## IrNbPb (space group No. 216)
SevenNet-0 (machine-learned potential) results
shear modulus (Hill average): 19.99 GPa
Young's modulus (Hill average): 57.26 GPa
elastic constant C11: 178.9 GPa
elastic constant C12: 122.5 GPa
elastic constant C44: 15.85 GPa
Poisson's ratio (Hill average): 0.432

## Au3CaZn3, (0001)-oriented film, thickness: approx. 10 Å, indexing: ordered cell
r²SCAN results
density of states within about 0.2 eV of the Fermi level: 0.332 states/eV per atom